DFT results

| Crystal | System | Theory | Remark | Energy change on moving the solute from a substitutional site in bulk Mo to the most stable segregation site [eV] |
|---|---|---|---|---|
| Sc solute at the Σ13 (431)/[1̄11] symmetrical tilt grain boundary of bcc Mo | one impurity atom per 1.01 nm² | DFT-r2SCAN | this method missed its lab check | -0.73 |